DFT results

bare, unpassivated (10-10) AlN, surface Al atom (bonded to 3 N, and to F of the adsorbate; 0.1 Å above the adsorbate-free surface's top heavy atom; one of 2 alike) beside reacted BF3 (split into BF2 (on Al and N) and F (on Al)), surface concentration Γ = 1.08 nm⁻² / r²SCAN on r²SCAN+rVV10 geometries (remark: other products may be lower) / Bader charge on Al in the ground state 2.44 e / Al Bader charge (core-hole state, incl. hole charge) 2.80 e / highest minus lowest initial-state Al 2p3/2 core-level shift (CLS) among like atoms 0.07 eV